vapor-phase ligand metathesis of HfH2I2 with BH3 giving HfH3I and BH2I; ωB97X-D3(BJ); Hf-I distance (reacting bond in the first reactant) 2.65 Å; Hf-I Mayer bond order (reacting bond in the first reactant) 1.20; Hirshfeld charge on the Hf in the first reactant 0.55 e; B-H distance (reacting bond in the second reactant) 1.20 Å; B-H Mayer bond order (reacting bond in the second reactant) 0.98; Hirshfeld charge on the B in the second reactant 0.18 e